Calculated properties

a free-standing (011) film of 5 cation layers cut from polar orthorhombic (Pmn21) HfO2, indexed on a 3.4 × 5.1 × 3.8 Å cell, at +1.5% biaxial strain, bare by r2SCAN+rVV10 (remark: not checked against measurements; includes the effect of the field from its faces' net charge; it may have no barrier to the lower form; only metastable) => energy above the lowest structure found for this film 86 meV per cation
a free-standing (112) film of 8 cation layers cut from tetragonal (P42/nmc) Hf0.5Zr0.5O2, indexed on a 3.6 × 3.6 × 5.2 Å cell, Hf and Zr in alternate planes, with 3 HF taken up on each face per 37 Å² cell by r2SCAN+rVV10 (remark: not checked against measurements; it may have no barrier to the lower form; only metastable) => energy above the lowest structure found for this film 60 meV per cation